Q: What does r²SCAN give for LaNiN in P42/mmc?
A: The absorption of a small sphere in water (400 to 700 nm) is 19 μm²/μm³ and the absorption of a small sphere in water (700 to 1350 nm) is 6.1 μm²/μm³.

Q: What does r²SCAN give for orthorhombic hafnium copper germanide (Hf$_3$Cu$_4$Ge$_4$) in #71?
A: The absorption of a small sphere in water (400 to 700 nm) is 10 μm²/μm³ and the absorption of a small sphere in water (700 to 1350 nm) is 5.8 μm²/μm³.

Task: estimate the r²SCAN result for orthorhombic Fe$_2$CoPd$_3$ intermetallic in #65.
Answer: absorption of a small sphere in water (400 to 700 nm) 14 μm²/μm³ and absorption of a small sphere in water (700 to 1350 nm) 4.5 μm²/μm³

Task: estimate the r²SCAN result for hexagonal Zr$_5$Ge$_3$N in #193.
Answer: absorption of a small sphere in water (400 to 700 nm) 11 μm²/μm³ and absorption of a small sphere in water (700 to 1350 nm) 5.6 μm²/μm³

Task: estimate the r2SCAN+rVV10 result for Y4InTe2 in Cmcm.
Answer: absorption of a small sphere in water (400 to 700 nm) 21 μm²/μm³ and absorption of a small sphere in water (700 to 1350 nm) 8.4 μm²/μm³

Q: What does r²SCAN give for LaYCo4P4 in P4/mmm?
A: The absorption of a small sphere in water (400 to 700 nm) is 18 μm²/μm³ and the absorption of a small sphere in water (700 to 1350 nm) is 7.7 μm²/μm³.

Task: estimate the r²SCAN result for tetragonal Y$_5$Rh$_4$Pt intermetallic in #123.
Answer: absorption of a small sphere in water (400 to 700 nm) 25 μm²/μm³ and absorption of a small sphere in water (700 to 1350 nm) 6.0 μm²/μm³

Q: What does r²SCAN give for tetragonal TaPd$_6$In intermetallic in #123?
A: The absorption of a small sphere in water (400 to 700 nm) is 9.6 μm²/μm³ and the absorption of a small sphere in water (700 to 1350 nm) is 2.2 μm²/μm³.

Q: What does r²SCAN give for Ba4SrZn5 in P4/mmm?
A: The absorption of a small sphere in water (400 to 700 nm) is 39 μm²/μm³ and the absorption of a small sphere in water (700 to 1350 nm) is 7.7 μm²/μm³.

Q: What does r²SCAN give for TiVIr2 in P4/mmm?
A: The absorption of a small sphere in water (400 to 700 nm) is 7.8 μm²/μm³ and the absorption of a small sphere in water (700 to 1350 nm) is 4.7 μm²/μm³.

Task: estimate the r²SCAN result for tetragonal LaPt$_7$Sb$_2$P$_2$ in #139.
Answer: absorption of a small sphere in water (400 to 700 nm) 14 μm²/μm³ and absorption of a small sphere in water (700 to 1350 nm) 4.3 μm²/μm³

Q: What does r²SCAN give for orthorhombic YRh$_6$Ga$_5$ intermetallic in #65?
A: The absorption of a small sphere in water (400 to 700 nm) is 13 μm²/μm³ and the absorption of a small sphere in water (700 to 1350 nm) is 5.7 μm²/μm³.

Q: What does r²SCAN give for Sr2Au4AlGe3 in P-4m2?
A: The absorption of a small sphere in water (400 to 700 nm) is 22 μm²/μm³ and the absorption of a small sphere in water (700 to 1350 nm) is 6.5 μm²/μm³.

Q: What does r2SCAN+rVV10 give for ScZr2Te4 in C2/m?
A: The absorption of a small sphere in water (400 to 700 nm) is 12 μm²/μm³ and the absorption of a small sphere in water (700 to 1350 nm) is 8.3 μm²/μm³.

Q: What does r²SCAN give for LaZnIn4 in P21/m?
A: The absorption of a small sphere in water (400 to 700 nm) is 11 μm²/μm³ and the absorption of a small sphere in water (700 to 1350 nm) is 3.3 μm²/μm³.

Task: estimate the r2SCAN+rVV10 result for RbNa2Te2 in P21/m.
Answer: absorption of a small sphere in water (400 to 700 nm) 2.9 μm²/μm³ and absorption of a small sphere in water (700 to 1350 nm) 9.2 μm²/μm³